Q: What does derived from r2SCAN, and from the RPA on the lowest face (on RPBE's orbitals, with r2SCAN's relaxation) give for ReAl (space group P4/nmm)?
A: The shear modulus–atomic spacing product normalised to the RPA surface energy γ_RPA is 19.8.

Task: estimate the r2SCAN result for Mg(i) in SmPt4Al6 (space group P-6m2) (remark: 4f moments left out).
Answer: change in total magnetic moment of the cell on adding one Mg atom 0.00 μ_B

Q: What does r2SCAN+rVV10 give for Sc3Cu2Ga(01-11) (space group P-3m1)?
A: The vacuum work function is 3.2 eV.

Task: estimate the r2SCAN+U result for neutral V(O) in LiMnB2O5 (space group P21/c).
Answer: vacancy-induced change in total magnetic moment 0.00 μ_B

Task: estimate the r2SCAN result for RbGd2Se6 (space group Immm).
Answer: enthalpy of formation -1.4 eV per atom

Task: estimate the r2SCAN result for the (100) surface of Ca3Ag3In8 (space group Immm) (remark: on (100), nearest to In).
Answer: EFS(H2 dissociation, adjacent fragments, r²SCAN) -0.22 eV

Task: estimate the r2SCAN+rVV10 result for YRu2SiC(112) (space group Cmcm).
Answer: vacuum work function 4.2 eV

Q: What does r2SCAN give for Mn2FeAl3 (space group P4/mmm)?
A: The enthalpy of formation is -0.3 eV per atom.

Task: estimate the r2SCAN+rVV10 result for CuZn2InSe4 (space group I-42m).
Answer: particle elongation (Gibbs–Wulff construction) 1.03, ECS flatness 1, relative area of the most exposed facet family in the Wulff construction 56 %, mean specific surface energy of the Wulff polyhedron 0.58 J/m2, formation energy of a 5-nanometer particle -0.568 eV per atom and sphericity Ψ of the equilibrium particle shape 0.92

Task: estimate the r2SCAN result for Ag2TiSe3 (space group C2/m).
Answer: B0 43 GPa

Task: estimate the r2SCAN result for the (112) surface of Y2CoGa8 (space group P4/mmm) (no spin).
Answer: vacuum work function 4.0 eV

Q: What does HSE06 give for BaTi2Nb2O6 (space group P4/mmm)?
A: The average volume per atom is 12 A^3/atom.

Q: What does r2SCAN+rVV10 give for YZr4N6 (space group C2/m)?
A: The crystallographic density Dx is 6.10 g/cm3, the energy above the convex hull of competing phases is 128 meV atom⁻¹, the cohesive energy of the solid is 7.05 eV per atom and the total density of states (TDOS) at EF is 0.18 per eV per atom.

Task: estimate the r2SCAN+rVV10 result for PbSn4Te5 (space group R-3m).
Answer: crystallographic density Dx 6.81 g/cm3, energy above the convex hull of competing phases 1 meV atom⁻¹ and cohesive energy of the solid 3.27 eV per atom

Q: What does BEEF-vdW, on RPBE's structures give for the (112) surface of ZrPd5Si (space group P4/mmm) (slab: large)?
A: The energy of adsorption Ead of oxygen at the BEEF-vdW level is -0.68 eV.

Q: What does HSE06 give for zircon-type calcium chromate?
A: The computed bandgap energy is 3.7 eV.

Q: What does HSE06 give for cadmium diarsenide (space group P41212)?
A: The magnetization M is 0.0 Bohr magnetons per atom.

Task: estimate the r2SCAN+rVV10 result for perovskite-type LuRh3B (remark: the magnetic order is undecided).
Answer: maximum local magnetic moment 0.14 μ_B, saturation magnetization 0.07 T, magnitude of the spin polarisation of the Fermi-level density of states 6 % and magnetic energy difference ΔE = E_other − EFM (lowest-energy other order) 2 meV per magnetic atom

Q: What does r2SCAN give for HoNi4In6 (space group I-42m)?
A: The crystallographic density Dx is 8.68 g/cm3, the energy above the convex hull of competing phases is -2 meV atom⁻¹ and the total density of states (TDOS) at EF is 0.28 per eV per atom.

Task: estimate the r2SCAN+rVV10 result for RbPbBr3 (space group Cmcm).
Answer: crystallographic density Dx 5.00 g/cm3, energy above the convex hull of competing phases 8 meV atom⁻¹ and cohesive energy of the solid 3.13 eV per atom

Task: estimate the r2SCAN result for terbium scandate (space group Pnma).
Answer: B0 181 GPa

Q: What does r2SCAN+U give for beta-Na2NpO4?
A: The crystallographic density Dx is 5.82 g/cm3 and the energy above the convex hull of competing phases is 14 meV atom⁻¹.

Q: What does r2SCAN give for neutral V(O) in Lu2PdO4 (space group Cmce)?
A: The vacancy-induced change in total magnetic moment is 0.00 μ_B.

Task: estimate the HSE06 result for Zn3TeS2 (space group Cmc21).
Answer: average volume per atom 23 A^3/atom

Task: estimate the r2SCAN result for Ta4Tc (space group R-3m).
Answer: B0 227 GPa

Q: What does r2SCAN+rVV10 give for Rb3NbTe2Se2(101) (space group Pnma)?
A: The surface energy is 0.3 J/m2.

Q: What does r2SCAN give for BaSr(O2)2 (space group C2/m)?
A: The crystallographic density Dx is 5.13 g/cm3, the energy above the convex hull of competing phases is 32 meV atom⁻¹ and the cohesive energy of the solid is 4.57 eV per atom.

Q: What does PBEsol give for GdAuZn2 (space group Cmcm)?
A: The enthalpy of formation is -0.5 eV per atom.

Task: estimate the HSE06 result for thallium calcium chloride (space group Cmcm).
Answer: computed bandgap energy 5.0 eV

Task: estimate the r2SCAN result for CsTaN2(301) (space group I-42d).
Answer: surface energy 1.6 J/m2

Task: estimate the r2SCAN result for CaNi4O8 (space group R-3m).
Answer: magnetization M 0.0 Bohr magnetons per atom

Q: What does r2SCAN give for Tm5Si3C (space group P63/mcm)?
A: The average volume per atom is 21 A^3/atom.